HSE06-D3(BJ)//r2SCAN+rVV10 gives the etch step (*Ge)2(*GeI)GeI + I2(g) → (*Ge)(*GeI)GeI2 + *GeI (I2 breaking the Ge-Ge back bond) on Ge(100)-(2×1), with one I on each dimer atom (1.28 nm² cell) (remark: not checked against measurements) an E_ads = E(surface + reactant) − E(surface) − E(reactant) of -0.44 eV and a product energy relative to the separated reactants of 0.92 eV. r2SCAN+rVV10 predicts that the clean (110) surface of rutile-phase SnO2 following HF adsorption to a coverage of 7.0 molecules/nm² (1.29 nm² cell) (remark: from a provisional projection; sensitive to the slab's thickness) has a mean ICOHP of the intact O–Sn back bonds before modification, for surface O bonded to 1 H of the added atoms of -6.07 eV and a mean ICOHP per intact O–Sn back bond in the modified surface, surface O carrying 1 added H of -4.37 eV. TASK predicts that near-interfacial V_O in an amorphous ZrO2/SiO2 bilayer, both layers amorphous (2.0 Å into the amorphous ZrO2 from interface 2, at a site bonded to 3 Zr) (remark: one site in one model; not converged with the cell's size; a lower structure may be missing; the same calculation in HSE06 missed its lab check) has a Hubbard U of the defect level, U_eff, with q = +1 as the middle charge state of -0.46 eV. r2SCAN on HSE06 geometries predicts that silver on the titanium site (AgTi) in tetragonal STO (I4/mcm) (charge -2, spin 1/2, about Ci symmetry, nucleus: Ti with 6 O at 1.80 to 2.02 Å, 3.89 Å from the atom with the most spin, mean of 2 alike) (remark: not checked against measurements; some of the distortion may be the host's own) has a C_Q(⁴⁷Ti) of -30.4 MHz.